Calculated properties

| formula | case | method | remark | result |
|---|---|---|---|---|
| gaseous Zr(vinyl)(OMe)3 | name: trimethoxo(vinyl)zirconium | ωB97M-V//ωB97X-D3(BJ) | the ion is at best metastable | zirconium 4d content of the orbital containing the added electron in the relaxed negative ion 63 %; zirconium 5s content of the orbital containing the added electron in the relaxed negative ion 21 %; carbon 2p content of the orbital containing the added electron in the relaxed negative ion 6 %; oxygen 2p content of the orbital containing the added electron in the relaxed negative ion 4 %; r_rms (added-electron orbital, anion at its optimized geometry) 2.1 angstrom |
| gaseous ZrCpF3 | name: (cyclopentadienyl)trifluorozirconium | ωB97M-V//ωB97X-D3(BJ) | - | zirconium 4d content of the orbital containing the added electron in the relaxed negative ion 66 %; zirconium 5s content of the orbital containing the added electron in the relaxed negative ion 13 %; carbon 2p content of the orbital containing the added electron in the relaxed negative ion 8 %; fluorine 2p content of the orbital containing the added electron in the relaxed negative ion 7 %; proportion of the added electron's orbital lying outside the occupied shells of the free atoms at the optimized anion geometry 5 %; r_rms (added-electron orbital, anion at its optimized geometry) 1.8 angstrom |
| gaseous ZrCl3(SMe) | name: trichloro(methanethiolato)zirconium | ωB97M-V//ωB97X-D3(BJ) | - | zirconium 4d content of the orbital containing the added electron in the relaxed negative ion 74 %; chlorine 3p content of the orbital containing the added electron in the relaxed negative ion 11 %; proportion of the added electron's orbital lying outside the occupied shells of the free atoms at the optimized anion geometry 9 %; r_rms (added-electron orbital, anion at its optimized geometry) 1.7 angstrom |
| gaseous Zr(CF3)Cl3 | name: trichloro(trifluoromethyl)zirconium | ωB97M-V//ωB97X-D3(BJ) | - | zirconium 4d content of the orbital containing the added electron in the relaxed negative ion 75 %; chlorine 3p content of the orbital containing the added electron in the relaxed negative ion 10 %; zirconium 5s content of the orbital containing the added electron in the relaxed negative ion 5 %; proportion of the added electron's orbital lying outside the occupied shells of the free atoms at the optimized anion geometry 7 %; r_rms (added-electron orbital, anion at its optimized geometry) 1.6 angstrom |
| gaseous Zr(iPr)(OMe)3 | name: isopropyltrimethoxozirconium | ωB97M-V//ωB97X-D3(BJ) | the ion is at best metastable | zirconium 4d content of the orbital containing the added electron in the relaxed negative ion 60 %; zirconium 5s content of the orbital containing the added electron in the relaxed negative ion 26 %; oxygen 2p content of the orbital containing the added electron in the relaxed negative ion 4 %; proportion of the added electron's orbital lying outside the occupied shells of the free atoms at the optimized anion geometry 7 %; r_rms (added-electron orbital, anion at its optimized geometry) 2.1 angstrom |
| gaseous ZrCpF2 | name: (cyclopentadienyl)difluorozirconium | ωB97M-V//ωB97X-D3(BJ) | - | zirconium 4d content of the orbital containing the added electron in the relaxed negative ion 60 %; zirconium 5s content of the orbital containing the added electron in the relaxed negative ion 28 %; carbon 2p content of the orbital containing the added electron in the relaxed negative ion 9 %; r_rms (added-electron orbital, anion at its optimized geometry) 2.1 angstrom |
| gaseous ZrCl3(NHtBu) | name: (tert-butylamido)trichlorozirconium | ωB97M-V//ωB97X-D3(BJ) | - | zirconium 4d content of the orbital containing the added electron in the relaxed negative ion 76 %; chlorine 3p content of the orbital containing the added electron in the relaxed negative ion 10 %; zirconium 5s content of the orbital containing the added electron in the relaxed negative ion 4 %; proportion of the added electron's orbital lying outside the occupied shells of the free atoms at the optimized anion geometry 7 %; r_rms (added-electron orbital, anion at its optimized geometry) 1.6 angstrom |
| gaseous ZrEt | name: ethylzirconium | ωB97M-V//ωB97X-D3(BJ) | - | zirconium 4d content of the orbital containing the added electron in the relaxed negative ion 96 %; r_rms (added-electron orbital, anion at its optimized geometry) 1.5 angstrom |
| gaseous Zr(SH)4 | name: tetrakis(sulfanyl)zirconium | ωB97M-V//ωB97X-D3(BJ) | - | zirconium 4d content of the orbital containing the added electron in the relaxed negative ion 81 %; hydrogen 1s content of the orbital containing the added electron in the relaxed negative ion 8 %; proportion of the added electron's orbital lying outside the occupied shells of the free atoms at the optimized anion geometry 7 %; r_rms (added-electron orbital, anion at its optimized geometry) 1.7 angstrom |
| gaseous ZrCl4(OH2) | name: aquatetrachlorozirconium | ωB97M-V//ωB97X-D3(BJ) | - | zirconium 4d content of the orbital containing the added electron in the relaxed negative ion 73 %; chlorine 3p content of the orbital containing the added electron in the relaxed negative ion 14 %; proportion of the added electron's orbital lying outside the occupied shells of the free atoms at the optimized anion geometry 9 %; r_rms (added-electron orbital, anion at its optimized geometry) 1.6 angstrom |
| gaseous ZrCpMe | name: (cyclopentadienyl)(methyl)zirconium | ωB97M-V//ωB97X-D3(BJ) | a ground state's spin is unsure | zirconium 4d content of the orbital containing the added electron in the relaxed negative ion 83 %; carbon 2p content of the orbital containing the added electron in the relaxed negative ion 12 %; r_rms (added-electron orbital, anion at its optimized geometry) 1.8 angstrom |
| gaseous ZrF4(PH3) | name: tetrafluoro(phosphine)zirconium | ωB97M-V//ωB97X-D3(BJ) | - | zirconium 4d content of the orbital containing the added electron in the relaxed negative ion 43 %; hydrogen 1s content of the orbital containing the added electron in the relaxed negative ion 18 %; phosphorus 3p content of the orbital containing the added electron in the relaxed negative ion 13 %; fluorine 2p content of the orbital containing the added electron in the relaxed negative ion 7 %; zirconium 5s content of the orbital containing the added electron in the relaxed negative ion 5 %; proportion of the added electron's orbital lying outside the occupied shells of the free atoms at the optimized anion geometry 13 % |
| gaseous ZrCl3(OSiMe3) | name: trichloro(trimethylsiloxo)zirconium | ωB97M-V//ωB97X-D3(BJ) | - | zirconium 4d content of the orbital containing the added electron in the relaxed negative ion 69 %; zirconium 5s content of the orbital containing the added electron in the relaxed negative ion 12 %; chlorine 3p content of the orbital containing the added electron in the relaxed negative ion 10 %; proportion of the added electron's orbital lying outside the occupied shells of the free atoms at the optimized anion geometry 7 %; r_rms (added-electron orbital, anion at its optimized geometry) 1.7 angstrom |